Simulation summary

Q: What does HSE06+D3(BJ) give for AlSBr (C2/m) (on the lattice of AlSCl)?
A: The calculated E_g (direct) is 4.312 eV.

Task: estimate the r²SCAN result for CaScLi2Ga2 (P-3m1) (+3% biaxial strain in the (0001) plane).
Answer: relative change in the (0001) interplanar spacing -1.350 %

Task: estimate the GGA-PBEsol result for CuRh₂Zn (I4̄m2).
Answer: incompressibility 208 GPa

Q: What does r²SCAN give for Pb3ZnSn2S6 (C2/m)?
A: The average electron effective mass is 0.17 m_e.

Task: estimate the PET-MAD-S 1.6 (machine-learned potential) result for TaWV2Ge2 (P4mm) (remark: doubtful: the cell is unstable against strain in DFT).
Answer: G_H 47.86 GPa, Young's modulus (Voigt–Reuss–Hill average) 133.0 GPa, C11 234.7 GPa, C12 232.7 GPa, C13 122.6 GPa and C33 380.0 GPa

Task: estimate the MS-B86bl result for Mg4IrCu (I422).
Answer: volume 18.3 A^3/atom

Q: What does GGA-PBEsol give for SrZnGa (Imm2)?
A: The volume is 22.7 A^3/atom.

Task: estimate the SevenNet-l3i5 (machine-learned potential) result for Al₇P₄Sb₂As (P1).
Answer: G_H 32.01 GPa, Young's modulus (Voigt–Reuss–Hill average) 82.41 GPa, Γ-point frequency of the computational cell's topmost phonon branch 382.1 cm-1, alloy formation enthalpy from the R3 parent compounds Al₇P₄Sb₃ and Al₇P₄As₃ 6.684 meV/atom, VRH Poisson's ratio 0.287 and Vickers hardness predicted by an empirical model 4.834 GPa

Task: estimate the LDA result for LiCdSBr (P3m1).
Answer: incompressibility 41 GPa

Task: estimate the GGA-PBEsol result for V₃Pb (Cmcm) (remark: without LO-TO splitting).
Answer: highest Γ-point phonon frequency 286 cm-1

Task: estimate the mBEEF result for Ni₂CuAl₃ (Cmmm).
Answer: volume 12.0 A^3/atom

Q: What does HSE06+BSE give for K₂HOCl (P2₁/m)?
A: The binding energy E_bind of the lowest momentum-direct exciton is 1.305 eV, the E_opt (first bright exciton) is 4.189 eV and the refractive index n at 589 nm with electron-hole interaction is 1.679.

Q: What does r²SCAN+D3(BJ) give for VWSe3Te (P3m1) (on the lattice of TaWSe3Te)?
A: The total magnetic moment per atom is 0.17 μB per atom.

Task: estimate the PBE0-1/3 result for stannite BeCu2SnSe4 (I-42m) (remark: doubtful: the cell isn't fully relaxed).
Answer: volume 21.5 A^3/atom

Task: estimate the r²SCAN result for Y₂InGaN₄ (Amm2).
Answer: ΔE_f -0.89 eV atom⁻¹

Task: estimate the HSE06+BSE result for perovskite LaLuO₃ (+2% uniaxial strain along [100]) (remark: doubtful).
Answer: binding energy E_bind of the lowest momentum-direct exciton 0.534 eV, E_opt (first bright exciton) 5.717 eV and refractive index n at 589 nm with electron-hole interaction 2.089